Calculated properties

Ge on Al's site next to interstitial N in wurtzite AlN [P63mc] (charge +1, spin 1/2, about Cs symmetry, nucleus: Al with 4 N at 1.84 to 1.88 Å, 2.54 Å from the atom with the most spin, mean of 2 alike) was studied in PBEsol on HSE06 geometries (remark: the isotropic part lacks core polarization), where its ²⁷Al Fermi contact coupling A_iso equals 53.9 MHz and its axial part b of the aluminum-27 hyperfine interaction (A∥ = A_iso + 2b) equals 8.40 MHz.
Within DFT-HSE06, Cl on O's site next to Zr on Al's site in alpha-Al2O3 [R-3c] (charge 0, spin 1, about C1 symmetry, nucleus: Al with 6 O at 1.82 to 2.00 Å, 3.72 Å from the atom with the most spin) (remark: the ground state is unsure; the isotropic part lacks core polarization) is found to have a ²⁷Al Fermi contact coupling A_iso of 10.7 MHz and an axial part b of the aluminum-27 hyperfine interaction (A∥ = A_iso + 2b) of 0.57 MHz.